Calculated properties

[DFT (PBEsol)] Ge2HfTiO6 (space group R3m, no. 160): elastic constant C13 = 77.74 GPa, elastic constant C33 = 139.7 GPa, elastic constant C44 = 33.27 GPa, Poisson's ratio (Hill average) = 0.339, longitudinal speed of sound in a polycrystal = 5.593 km/s, transverse speed of sound in a polycrystal = 2.759 km/s
[DFT (PBEsol)] BaPdGe2 (space group R-3m): elastic constant C13 = 41.38 GPa, elastic constant C33 = 87.93 GPa, elastic constant C44 = 39.16 GPa, Poisson's ratio (Hill average) = 0.335, longitudinal speed of sound in a polycrystal = 3.830 km/s, transverse speed of sound in a polycrystal = 1.907 km/s
[DFT (PBEsol)] Mn2Co4Ga2C (space group I4/mmm, no. 139): elastic constant C13 = 179.8 GPa, elastic constant C33 = 310.4 GPa, elastic constant C44 = 115.6 GPa, largest spin moment on one atom = 2.263 μB, Poisson's ratio (Hill average) = 0.300, longitudinal speed of sound in a polycrystal = 6.328 km/s
[DFT (PBEsol)] RbY2TlS4 (space group P-6m2, no. 187): elastic constant C13 = 29.04 GPa, elastic constant C33 = 87.39 GPa, elastic constant C44 = 26.38 GPa, Poisson's ratio (Hill average) = 0.261, longitudinal speed of sound in a polycrystal = 4.211 km/s, transverse speed of sound in a polycrystal = 2.396 km/s